Computed values

Task: estimate the the RPA on a reaction (on r2SCAN's orbitals, with some energies from r2SCAN) result for orthorhombic molybdenum manganese phosphide MoMnP (Pnma, #62) (remark: from its rivals).
Answer: average discharge voltage to a 0.05 V cutoff vs. Li metal (RPA) 0.58 V

Task: estimate the the RPA on a reaction (on r2SCAN's orbitals, with some energies from r2SCAN) result for trigonal titanium tungsten phosphide TiWP2 (P-3m1, #164) (reaction: anode_Li) (remark: from its rivals).
Answer: average discharge voltage to a 0.05 V cutoff vs. Li metal (RPA) 0.66 V

Q: What does the RPA on a reaction (on r2SCAN's orbitals, with some energies from r2SCAN) give for orthorhombic iron nickel phosphide Fe3NiP2 (Pmc21, #26) (remark: from its rivals)?
A: The average discharge voltage to a 0.05 V cutoff vs. Li metal (RPA) is 0.71 V.

Task: estimate the the RPA on a reaction (on r2SCAN's orbitals) result for NiP3 (Im-3).
Answer: average discharge voltage to a 0.05 V cutoff vs. Li metal (RPA) 0.96 V